Calculated properties

compound  case  method  minimum Al–Br distance between central atom and ligand [Å]  longest Al–Br distance from the central atom to a ligand [Å]  d(Al–N) [Å]  θ_min(Br–Al–Br) [degrees]  largest bromine–aluminum–bromine bond angle [degrees]  smallest ∠(Br–Al–N) [degrees]
gaseous AlBr3(NHMe2)⁻  doublet, anion of: tribromo(dimethylamine)aluminium  ωB97X-D3(BJ)  2.385  2.598  2.085  100  156  82